| compound | system | method | remark | C_Q (e²qQ/h) of ⁶⁷Zn [MHz] |
|---|---|---|---|---|
| amorphous-phase InGaZnO4 | Zn atom (bonded to 4 O; 3.99 Å from the defect) at interstitial H (charge -1; as a hydroxyl; nearest metals Zn at 2.4 Å, Ga at 2.4 Å, Zn at 2.5 Å, In at 2.7 Å and In at 2.8 Å) | LAK on r2SCAN geometries | such values missed their lab check; a learned potential made the glass; metals trap two of the electrons, and in HSE06 such forms are almost never as stable as charge +1 | 11.9 |